We ran r2SCAN ΔSCF on a Zr_Ga center in InGaZnO4 (IGZO) (space group P2/m, No. 10) (Ga and Zn ordered in rows, charge +1, atom: Ga with 5 O at 1.87 to 2.43 Å, 3.2 Å from the defect) (remark: such values missed their lab check, which had only other elements) and found that its Ga 2p binding energy shift with respect to the pristine bulk is 0.52 eV, its initial-state contribution to the Ga 2p core-level shift relative to the perfect crystal is 0.53 eV and its final-state relaxation contribution to the Ga 2p BE shift from the perfect-lattice value is -0.01 eV.
We ran HSE06-D3(BJ)//r2SCAN+rVV10 on the reaction O-[C6H15Si]* + HfCp(NMe2)3 → O-Hf(C5H5)(NMe2)2* + [C6H15Si]NMe2 (HfCp(NMe2)3 = (cyclopentadienyl)tris(dimethylamido)hafnium) at a full inhibitor layer of butyl(dimethylamino)dimethylsilane (bound by SiMe2(nBu)(NMe2) + H* → SiC6H15* + C2H7N; 2.1 per nm²), less one molecule per cell, on amorphous SiO2 with 4.1 OH per nm² (1.45 nm² cell) (remark: not checked against measurements; one patch of a glass that a learned potential made; the slab has a lower form) and found that its reaction energy before product desorption, relative to the separated reactants is -0.05 eV.
We ran RPBE//r2SCAN+rVV10 on the reaction Hf* + CH3CN(g) → Hf(CH3CN)* at a top Hf atom (originally bonded to already come out onto the surface, 6.3 Å from its site, and has 6 F) on fluorinated monoclinic HfO2(-111), with 18.3 F per nm² (in a rebuilt form of the surface, 1.31 nm² cell) (remark: not checked against measurements; the surface has many rebuilt forms, and lower ones may exist; the surface is metastable, as it has a lower form) and found that its reaction energy of the ligand's uptake is 0.32 eV.
When Re substituting for Mo at the Σ5 (310)[001] symmetric tilt grain boundary in bcc Mo (one Re atom per 0.31 nm² of boundary, pulled along its normal at 0 K with the lateral lattice held, 52-site bicrystal 5.2 Å across at its narrowest with boundaries 13 Å apart) is calculated with DFT (PBEsol) (remark: not checked against measurements; too small to tell from the scatter between runs), the change in ideal tensile strength (ITS) with respect to the undoped grain boundary is -6.0 %.
We ran rev-vdW-DF2//r2SCAN+rVV10 on tricarbonyl(trimethylenemethane)ruthenium adsorbed on a full inhibitor layer of 3-hexyne (bound by hexyne → C6H9* + ½ H2; 3.2 per nm²), less one molecule per cell, on clean (0001) surface of ruthenium (1.57 nm² surface unit cell) (remark: not checked against measurements) and found that its molecular adsorption energy (negative if bound) is -0.39 eV.